Simulation summary

LAK on r²SCAN geometries gives an H atom (neighbours Ga at 1.71 Å (which has 4 O), Ga at 1.84 Å (3 O); nearest O at 2.47 and 2.60 Å) at an O vacancy holding one H (charge 0; as H on metal; the missing O was bonded to 3 Ga; nearest metals Ga at 1.7 Å, Ga at 1.9 Å, Ga at 2.1 Å, Ga at 3.4 Å and Ga at 3.5 Å) in amorphous GaZnO_x (Ga/Zn = 5/1) (remark: a learned potential made the glass; it may ionize in a larger cell; this form is never the stable one in HSE06) a s-like net spin within the atom's PAW radius of 0.036 electrons.

HSE06 on r²SCAN geometries predicts that an In atom (neighbours O at 2.04, 2.11, 2.18, 2.28 and 2.39 Å; H at 1.95 Å; nearest metal Ga at 2.95 Å; 1.95 Å from the defect) at interstitial H (charge 0; as H on metal; nearest metals In at 1.9 Å, Ga at 2.3 Å, In at 2.5 Å, Ga at 2.9 Å and In at 3.1 Å) in amorphous In-Ga oxide (In:Ga = 1:1) (remark: a learned potential made the glass; the structure isn't a minimum in HSE06; this form is never the stable one in HSE06) has a s-like net spin within the atom's PAW radius of -0.014 electrons, a p-electron spin moment of the atom within its PAW sphere of 0.019 electrons and a d contribution to the atomic spin moment inside the PAW sphere of 0.027 electrons.

r2SCAN gives a Ga atom (neighbours O at 1.82, 1.83 and 1.83 Å; H at 1.66 Å; nearest metal Ga at 2.84 Å; 1.66 Å from the defect) at an O vacancy holding one H (charge 0; as H on metal; the missing O was bonded to 1 Ga and 2 Zn; nearest metals Zn at 1.9 Å, Ga at 1.9 Å, Zn at 2.2 Å, Ga at 2.8 Å and Zn at 2.9 Å) in amorphous InGaZnO<sub>4</sub> (remark: a learned potential made the glass; the structure isn't a minimum in HSE06; this form is never the stable one in HSE06) a s-like net spin within the atom's PAW radius of 0.011 electrons, a p-electron spin moment of the atom within its PAW sphere of 0.019 electrons and a d contribution to the atomic spin moment inside the PAW sphere of 0.003 electrons.

LAK on r²SCAN geometries predicts that an O atom (neighbours Ga at 1.85 Å (which has 2 O), Ga at 1.88 Å (5 O), Ga at 1.93 Å (5 O); 3.0 Å from the defect) at an O vacancy holding one H (charge 0; as H on metal; the missing O was bonded to 3 Ga; nearest metals Ga at 1.8 Å, Ga at 2.1 Å, Ga at 2.3 Å, Ga at 3.2 Å and Ga at 3.3 Å) in amorphous InGaO_x (In/Ga = 1/5) (remark: a learned potential made the glass; it may ionize in a larger cell; this form is never the stable one in HSE06) has a s-like net spin within the atom's PAW radius of 0.008 electrons and a p-electron spin moment of the atom within its PAW sphere of 0.056 electrons.

LAK on r²SCAN geometries gives an O atom (neighbours Ga at 1.79 Å (which has 4 O), Ga at 1.83 Å (3 O), Zn at 2.46 Å (5 O); 3.4 Å from the defect) at an O vacancy (charge +1; the missing O was bonded to 2 Ga and 1 Zn; nearest metals Ga at 1.8 Å, Ga at 1.9 Å, Zn at 2.7 Å, Ga at 3.5 Å and Zn at 3.6 Å) in amorphous In-Ga-Zn oxide (In:Ga:Zn = 1:3:2) (remark: a learned potential made the glass; this form is never the stable one in HSE06) a s-like net spin within the atom's PAW radius of 0.003 electrons and a p-electron spin moment of the atom within its PAW sphere of 0.062 electrons.

LAK on r²SCAN geometries gives an In atom (neighbours O at 2.08, 2.08, 2.14, 2.18 and 2.29 Å; nearest metal In at 3.11 Å; 3.27 Å from the defect) at an O vacancy holding one H (charge 0; as H on metal; the missing O was bonded to 4 In; nearest metals In at 1.9 Å, In at 2.0 Å, In at 2.4 Å, In at 3.8 Å and In at 3.8 Å) in amorphous InGaO_x (In/Ga = 3/1) (remark: a learned potential made the glass; it may ionize in a larger cell; this form is never the stable one in HSE06) a s-like net spin within the atom's PAW radius of 0.006 electrons, a p-electron spin moment of the atom within its PAW sphere of 0.004 electrons and a d contribution to the atomic spin moment inside the PAW sphere of 0.001 electrons.

HSE06 on r²SCAN geometries gives an In atom (neighbours O at 2.09, 2.10, 2.13 and 2.22 Å; H at 2.23 Å; nearest metal Ga at 2.76 Å; 1.84 Å from the defect) at an O vacancy holding one H (charge 0; as H on metal; the missing O was bonded to 1 In, 2 Ga and 1 Zn; nearest metals Ga at 1.7 Å, In at 1.8 Å, Ga at 2.1 Å, Zn at 2.6 Å and Zn at 3.6 Å) in amorphous In-Ga-Zn oxide (In:Ga:Zn = 1:2:1) (remark: a learned potential made the glass; this form is never the stable one in HSE06) a s-like net spin within the atom's PAW radius of 0.054 electrons, a p-electron spin moment of the atom within its PAW sphere of 0.057 electrons and a d contribution to the atomic spin moment inside the PAW sphere of 0.015 electrons.

r2SCAN gives an In atom (neighbours O at 2.17, 2.23, 2.23, 2.26, 2.27, 2.28 and 2.42 Å; nearest metal Ga at 3.07 Å; 4.16 Å from the defect) at an O vacancy (charge +1; the missing O was bonded to 1 In, 1 Ga and 1 Zn; nearest metals Zn at 1.8 Å, In at 1.9 Å, Ga at 2.4 Å, Zn at 3.0 Å and In at 3.3 Å) in amorphous indium gallium zinc oxide with an atomic ratio of In:Ga:Zn = 2:1:2 (remark: a learned potential made the glass; this form is never the stable one in HSE06) a s-like net spin within the atom's PAW radius of 0.002 electrons, a p-electron spin moment of the atom within its PAW sphere of 0.001 electrons and a d contribution to the atomic spin moment inside the PAW sphere of 0.000 electrons.

r2SCAN gives an H atom (neighbours Ga at 1.60 Å (which has 3 O), Ga at 2.05 Å (4 O); nearest O at 2.52 and 2.69 Å) at an O vacancy holding one H (charge 0; as H on metal; the missing O was bonded to 2 In and 2 Ga; nearest metals Ga at 1.9 Å, Ga at 2.1 Å, In at 2.2 Å, In at 2.6 Å and Ga at 3.4 Å) in amorphous InGaO_x (In/Ga = 2/1) (remark: a learned potential made the glass; it may ionize in a larger cell; this form is never the stable one in HSE06) a s-like net spin within the atom's PAW radius of 0.009 electrons.

LAK on r²SCAN geometries gives an O atom (neighbours Ga at 1.84 Å (which has 3 O), Zn at 2.03 Å (4 O), Zn at 2.11 Å (4 O), In at 2.32 Å (5 O); 2.86 Å from the defect) at an O vacancy (charge +1; the missing O was bonded to 2 In, 1 Ga and 1 Zn; nearest metals Ga at 2.1 Å, In at 2.2 Å, In at 2.5 Å, Zn at 2.5 Å and In at 3.5 Å) in amorphous indium gallium zinc oxide with an atomic ratio of In:Ga:Zn = 5:1:3 (remark: a learned potential made the glass; the structure isn't a minimum in HSE06; it may ionize in a larger cell; this form is never the stable one in HSE06) a s-like net spin within the atom's PAW radius of 0.007 electrons and a p-electron spin moment of the atom within its PAW sphere of 0.053 electrons.

LAK on r²SCAN geometries predicts that an O atom (neighbours Zn at 1.90 Å (which has 4 O), Zn at 1.93 Å (4 O), Zn at 2.05 Å (4 O), In at 2.30 Å (5 O); 2.5 Å from the defect) at interstitial H (charge 0; as H on metal; nearest metals Zn at 1.8 Å, In at 2.0 Å, Zn at 2.8 Å, Zn at 2.9 Å and Zn at 3.0 Å) in amorphous InZnO_x (In/Zn = 1/5) (remark: a learned potential made the glass; the structure isn't a minimum in HSE06; this form is never the stable one in HSE06) has a s-like net spin within the atom's PAW radius of 0.004 electrons and a p-electron spin moment of the atom within its PAW sphere of 0.069 electrons.

r2SCAN gives an O atom (neighbours Ga at 1.81 Å (which has 3 O), Zn at 2.00 Å (4 O), Zn at 2.01 Å (4 O), Zn at 2.16 Å (4 O); 2.85 Å from the defect) at an O vacancy (charge +1; the missing O was bonded to 2 Ga and 1 Zn; nearest metals Ga at 1.6 Å, Zn at 1.8 Å, Ga at 2.1 Å, Zn at 3.4 Å and Zn at 3.4 Å) in amorphous GaZnO_x (Ga/Zn = 1/5) (remark: a learned potential made the glass; this form is never the stable one in HSE06) a s-like net spin within the atom's PAW radius of 0.003 electrons and a p-electron spin moment of the atom within its PAW sphere of 0.064 electrons.